## Ba2ZnBiSb (Ima2), -1.2% biaxial strain in the (100) plane
GGA-PBE results
cell parameter a: 7.175 angstrom
lattice constant b: 14.26 angstrom
lattice parameter c: 7.253 angstrom
ρ_calc: 6.004 g/cm^3
⟨dNN⟩: 3.057 angstrom
shortest Bi nearest-neighbour distance: 2.876 angstrom

## TaNbCN (Imm2)
GGA-PBE results
cell parameter a: 3.006 angstrom
lattice constant b: 11.49 angstrom
lattice parameter c: 5.206 angstrom
ρ_calc: 11.07 g/cm^3
⟨dNN⟩: 2.244 angstrom